Within r²SCAN+rVV10, K1 Mg1 Te3 Y1 (Cmcm) is found to have a potassium 3p occupation number per atom of 6.0, a mean energy of the filled potassium 3p states measured from the valence band edge of -13.78 eV, an yttrium 4d occupation number per atom of 1.9, a tellurium 5s occupation number per atom of 1.8, a mean energy of the filled tellurium 5s states measured from the valence band edge of -10.13 eV and a tellurium 5p occupation number per atom of 4.9.

Br6 K1 Tl2 Y1 (R3) was studied in r²SCAN+rVV10, where its mean K Bader volume equals 21.0 Å^3, its mean Tl Bader volume equals 35.4 Å^3, its mean Y Bader volume equals 14.7 Å^3 and its mean Br Bader volume equals 42.0 Å^3.

Within r2SCAN, KLi2RhF6 (C2/c) is found to have an effective electron mass at 11° to the [10−1] direction of 2.8 m₀, a m_e* along b of 3.4 m₀ and an effective electron mass at 24° to the ab-plane normal of 22 m₀.

Within r²SCAN + SOC, As2 K4 O7 (C2/c) is found to have a valence-band spin splitting of 0.00 meV, a spin-splitting parameter α of the valence band of 0.00 eV Å, a SOC-induced conduction-band spin splitting of 0.00 meV and a CB spin-splitting coefficient α of 0.00 eV Å.

Within HSE06, C14H18N2O3S (P-1) is found to have a calculated E_gap of 3.60 eV.

thallium selenoiodide (P4/mnc) was studied in r²SCAN+rVV10, where its m_e* in the ab plane equals 0.53 m₀ and its effective mass of electrons along the crystallographic c axis equals 0.11 m₀.

Within r2SCAN, Cr3 Si4 (I4/mmm) is found to have a λ at the reflectance dip of 550 nm and a R at the reflectance dip of 43 %.

LiCmTiO4 (P4/nmm) was studied in r2SCAN, where its m_e* in the ab plane equals 0.61 m₀.